First-principles data

| compound | system | functional | theoretical E_gap [eV] |
|---|---|---|---|
| MoSSe | sheet | HSE06@PBE | 2.11 |